Computed values

WNiSrBaO6 (F-43m); PBEsol (remark: doubtful: the cell and its end members may not have kept one structure); ΔE_mix vs. Fm-3m Ba2NiWO6 and Fm-3m Sr2NiWO6 5.512 meV/atom